According to r²SCAN, bismuth iridate pyrochlore has a mass density of 11.01 g cm⁻³, an energy above the lowest-energy combination of other phases of -9 meV atom⁻¹, an E_coh of 4.63 eV atom⁻¹ and an electronic DOS g(E_F) of 0.37 per eV per atom.
According to HSE, In2GeTe (space group I-42d, No. 122) has a computed smallest direct band-gap energy E_g,dir of 0.50 eV.
According to HSE, aluminum nitride (temperature: 300) has a κ_L along the highest-κ_L direction (BTE, HSE06, 300 K) of 343.38 W/m·K, an average lattice thermal conductivity without isotope scattering at 300 K from the Boltzmann transport equation using HSE06 of 333.08 W/m·K, a HSE06-BTE ratio of four-phonon to total scattering for heat-conducting modes at T = 300 K of 2.1 %, a Λ at κ_cum/κ_L = 0.5 (HSE06 phonon BTE, 300 K) of 259.4 nm, an aa component of the lattice thermal conductivity tensor at 300 K (phonon Boltzmann equation, DFT-HSE06) of 343.38 W/m·K and a lattice contribution to the thermal conductivity along b at 300 K (Boltzmann transport, HSE06 hybrid functional) of 343.38 W/m·K. In the lab, AlN (P63mc) shows a thermal conductivity of 2.5 W/(cm K) (wurtzite, single crystal, 300 K).
At the r²SCAN level, Zr3BeSiB4 (space group P-6, No. 174) shows a net spin moment of 0.00 μ_B/atom.